{"formula": "bare Ru(0001)", "case": "surface Ru atom (bonded to H and 9 Ru; level with the adsorbate-free surface's top heavy atom) beside reacted RuCpEt(CO)2 (split into C8H10ORu (on Ru) and CO (on Ru)), coverage 0.99 per nm²", "xc": "r2SCAN ΔSCF on r2SCAN+rVV10 geometries", "remark": "its lab check passed, but had no case like this; other products may be lower", "Ru 3d5/2 binding energy (referenced to the Fermi level, calibrated to one measured line) [eV]": 279.69, "Ru 3d5/2 binding energy shift relative to the substrate peak [eV]": -0.31, "initial-state part of BE(Ru 3d5/2) − BE(substrate Ru 3d5/2) [eV]": -0.26, "final-state contribution to the Ru 3d5/2 core-level shift relative to the substrate peak [eV]": -0.05}